First-principles data

## Ag5Cu4 (I4/mmm), (110) surface, 8.0 Å film
DFT (PBEsol) results
remark: doubtful
density of electronic states g(E) within roughly 0.2 eV on either side of the Fermi level: 0.326 states/eV per atom

## InSb3S2Te4 (P1), sheet, 2 layers
vdW-DF results
conduction band minimum below the vacuum level: 4.91 eV

## Pd<sub>4</sub>Se<sub>3</sub>S<sub>5</sub> (P3m1)
r2SCAN+D3(BJ) results
ΔE<sub>f</sub>: -0.32 eV per atom

## NpSi<sub>2</sub> (neptunium silicide) (C2/c)
DFT-LDA results
density of electronic states g(E) within roughly 0.4 eV on either side of the Fermi level: 1.921 states/eV per atom
highest spin magnetic moment among all atomic sites: 3.249 Bohr magnetons

## Zr-Pt-In compound ZrPtIn (F-43m), (110)-oriented surface, film thickness 9.0 Å
r2SCAN meta-GGA results
surface energy per unit area: 1.50 J/m²

## YScB<sub>4</sub> (yttrium scandium boride) (P6/mmm), neutral interstitial carbon atom, 24-atom supercell, elemental reference states
TM results
remark: doubtful: it includes the strain energy of another functional's geometry
ΔE<sub>f</sub>: 2.21 eV

## Hf-Nb-Mn compound HfNbMn<sub>2</sub> (P4/mmm), (110)-oriented surface, film thickness 6.5 Å
DFT (PBEsol) results
work function Φ: 4.46 eV

## K<sub>3</sub>InBr<sub>4</sub> (potassium indium bromide) (I4/mmm)
DFT (PBEsol) results
average volume per atom: 34.9 Å³/atom

## La-Al-Sn compound La<sub>3</sub>Al<sub>2</sub>Sn<sub>2</sub> (Immm), (010)-oriented surface, film thickness 4.6 Å
HSE06 hybrid DFT results
density of electronic states g(E) within roughly 0.2 eV on either side of the Fermi level: 0.703 states/eV per atom

## HNiOCl (P63mc), (11-20) surface, 6.6 Å film
HSE06 hybrid DFT results
conduction band minimum below the vacuum level: 3.64 eV

## Fe(0001) (R-3m), film thickness 3.9 Å
HSE06 hybrid DFT results
calculated bandgap energy: 0.00 eV
expt.: bulk Fe (phase not stated): band gap = 0 eV (a metal, no gap)

## SrGa<sub>2</sub>Si<sub>2</sub> (strontium gallium silicide) (P-3m1), (11-20)-oriented surface, film thickness 4.2 Å
sX-LDA results
remark: doubtful: this k-mesh is coarse for a metal
ionisation energy: 4.13 eV

## Cs<sub>2</sub>CaCl<sub>2</sub>I<sub>2</sub>(100) (I4/mmm), film thickness 8.1 Å
HSE06 hybrid DFT results
calculated bandgap energy: 4.40 eV

## Ti-Nb-Sn compound TiNb<sub>2</sub>Sn (F-43m), (110)-oriented surface, film thickness 7.0 Å
r2SCAN meta-GGA results
calculated bandgap energy: 0.00 eV

## Pd-Ag-Bi compound Pd<sub>9</sub>AgBi<sub>2</sub> (P4/mmm), cobalt on the palladium site (site 2 of 4), 1-in-18 replacement
DFT (PBEsol) results
density of electronic states g(E) within roughly 0.4 eV on either side of the Fermi level: 0.744 states/eV per atom
spin polarisation near the Fermi level: -19.23 %
total spin moment m<sub>s</sub> of the cell: 1.626 Bohr magnetons
highest spin magnetic moment among all atomic sites: 1.568 Bohr magnetons

## Li<sub>6</sub>TaBiO<sub>8</sub> (lithium tantalum bismuth oxide) (Fmm2)
r2SCAN meta-GGA results
ΔE<sub>f</sub>: -2.18 eV per atom

## SrSc<sub>2</sub>O<sub>4</sub> (strontium scandium oxide) (Cmcm)
B3LYP results
calculated largest energy gap near the Fermi level: 4.803 eV
calculated energy gap between occupied and unoccupied states: 4.803 eV

## GaSi<sub>3</sub>C<sub>3</sub>N (Pm), neutral carbon vacancy (site 3 of 3), 32-atom supercell, elemental reference states
r2SCAN+rVV10 results
remark: doubtful: it includes the strain energy of another functional's geometry
ΔE<sub>f</sub>: 5.34 eV

## Ba<sub>3</sub>Se<sub>2</sub>Po(10-10) (P-3m1), film thickness 4.1 Å
r2SCAN+D3(BJ)-ATM results
ionisation energy: 3.60 eV

## Zn<sub>2</sub>CdHgTeSe<sub>3</sub> (Cm)
HSE06 hybrid DFT results
average volume per atom: 27.5 Å³/atom

## B2 PdCu (Pm-3m), Na substituting for Cu, 1 in 16
r2SCAN+SOC results
remark: doubtful: it includes the strain energy of another functional's geometry
ΔE<sub>sub</sub>: 0.57 eV

## Nb-W-Mo compound NbW<sub>2</sub>Mo (Fm-3m)
MACE-MPA-0 (machine-learned potential) results
ΔE<sub>f</sub>: -0.04 eV per atom

## Ag<sub>2</sub>V<sub>2</sub>TiS<sub>6</sub> (silver vanadium titanium sulfide) (C2/m), (110)-oriented surface, film thickness 9.5 Å
DFT (PBEsol) results
remark: doubtful: the cell, or its vacuum, may be too small for this result
surface energy per unit area: 0.48 J/m²

## orthorhombic RuB<sub>2</sub>
DFT-LDA results
density of electronic states g(E) within roughly 0.4 eV on either side of the Fermi level: 0.259 states/eV per atom